Q: What does harmonic transition-state theory on r2SCAN+rVV10//rev-vdW-DF2 give for the reaction Ru(CH2CHCHCH2)(PhEt)* → Ru(CH2CHCHCH)(PhEt)* + H* on Ru(0001) precovered with 10.1 H per nm² (1.59 nm² cell, PhEt: ethylbenzene) (remark: the same calculation in rev-vdW-DF2 missed its lab check on clean surfaces' barriers; an adsorbate's ring lies on the surface, and has nearly left its metal; the search may have missed a lower arrangement of the layer; may be too fast, as any rise to the separated fragments isn't counted)?
A: The log10 k_fwd (s⁻¹) at 200 °C is 6.5, the log10 k_fwd (s⁻¹) at 300 °C is 7.5 and the log10 k_fwd (s⁻¹) at 400 °C is 8.2.

Task: estimate the PBEsol on HSE06 geometries result for the aluminum-tellurium pair (AlSi–TeSi) in diamond cubic Si (charge 0, spin 1/2, about C3v symmetry, nucleus: Si with 4 Si at 2.35 to 2.36 Å, 3.64 Å from the atom with the most spin, mean of 6 alike) (remark: the cell is far too small for this state).
Answer: spin-up minus spin-down electron count in the atom's Voronoi cell 0.011 electrons

Q: What does r2SCAN on HSE06 geometries give for interstitial F next to interstitial O in zinc-blende SiGe (F-43m) (an ordered alloy, charge 0, spin 1/2, about Cs symmetry, nucleus: Si with 4 Ge at 2.39 to 2.43 Å and 1 F at 2.70 Å, 6.13 Å from the atom with the most spin, mean of 2 alike) (remark: this charge is never the stable one; sensitive to the k-mesh)?
A: The spin-up minus spin-down electron count in the atom's Voronoi cell is 0.022 electrons.

Task: estimate the PBEsol ΔSCF on r2SCAN+rVV10 geometries result for a Cl atom (in Cl2HOTi; bonded to Ti; one of 2 alike) of the adsorbed product of the step O-TiCl3* + H2O → O-TiCl2(OH)* + HCl (earlier: TiCl4 binds at O-H and loses Cl as HCl) on hydroxylated anatase TiO₂(001) at a terminal OH coverage of 4.7 nm⁻² (coverage = 0.78/nm2) (remark: not checked against measurements; the real surface's full reconstruction is left out; the product may have lower forms).
Answer: ΔBE(Cl 2p3/2) vs. Cl bonded to Ti in TiCl₄(g) -1.75 eV